DFT results

OsOI2 [Immm]; HSE06+D3(BJ); lowest ω_opt(Γ) (< 0 if imaginary): 66.18 cm⁻¹
CdSiP2 [Pna2_1], at the lattice parameters of ZnSiP2; DFT (r2SCAN); lowest ω_opt(Γ) (< 0 if imaginary): 45.69 cm⁻¹